First-principles data

* KTl2RuCl6 [Pmmn]: r2SCAN+rVV10 band centre from the valence band top (filled shells, Ru 4d) -2.35 eV, electrons per atom (filled shells, Cl 3p) 5.4, band centre from the valence band top (filled shells, Cl 3p) -3.22 eV
* Sr2Rh4GeSb3 [No. 115]: DFT (r2SCAN) quadrupole coupling size (Ge) 40.9 MHz, highest NQR line (Ge) 6.82 MHz
* strontium scandium selenide SrSc2Se4 [No. 63]: r2SCAN+rVV10 elastic constant (C44) 28.1 GPa, elastic constant (C55) 36.4 GPa, elastic constant (C66) 49.6 GPa
* ordered Hg0.5Zn0.5Se [No. 62]: hybrid DFT (HSE06) calculated band gap 1.21 eV
* rubidium copper gold chloride Rb3Cu2AuCl8 [No. 164]: r2SCAN+rVV10 nearest neighbours (Cu–Cl) 2.15 Å, nearest neighbours (Au–Cl) 2.57 Å, nearest neighbours (Rb–Cl) 3.10 Å
* scandium palladium arsenide ScPdAs [No. 186]: DFT (r2SCAN) electrons per atom (filled shells, As 4p) 4.0, band centre from the Fermi level (filled shells, As 4p) -4.34 eV
* Sc-Co compound Sc3Co [No. 71]: DFT (r2SCAN) interband ε2 (0.5 eV) 32, interband ε2 (0.75 eV) 24, interband ε2 (1 eV) 19, interband ε2 (1.25 eV) 18, interband ε2 (1.5 eV) 18, interband ε2 (2 eV) 17
* barium palladium germanide BaPdGe3 [No. 107]: DFT (r2SCAN) mean Bader basin volume (Ba) 24.8 Å³, mean Bader basin volume (Pd) 21.6 Å³, mean Bader basin volume (Ge) 20.9 Å³
* Ba-Pd-Ga compound BaPd2Ga2 [No. 15]: DFT (r2SCAN) electrons per atom (filled shells, Ba 5p) 6.0, band centre from the Fermi level (filled shells, Ba 5p) -13.78 eV, electrons per atom (filled shells, Pd 4d) 9.4, band centre from the Fermi level (filled shells, Pd 4d) -3.33 eV, electrons per atom (filled shells, Ga 4s) 1.3, band centre from the Fermi level (filled shells, Ga 4s) -6.45 eV
* Y3Mg3IrCuGa [P-6]: DFT (r2SCAN) bulk modulus 70 GPa
* stannite Cu2ZnGeSe4: DFT (r2SCAN) quadrupole coupling size (Zn) 4.56 MHz, highest NQR line (Zn) 1.37 MHz, field gradient Vzz (Ge) 0.57 ×10²¹ V/m², field gradient's asymmetry (Ge) 0.00, quadrupole coupling size (Ge) 2.70 MHz, highest NQR line (Ge) 0.451 MHz
* Ta9VO25 [I-4]: hybrid DFT (HSE06) calculated least direct gap 4.18 eV, calculated band gap with spin-orbit coupling 4.06 eV, calculated least direct gap with spin-orbit coupling 4.17 eV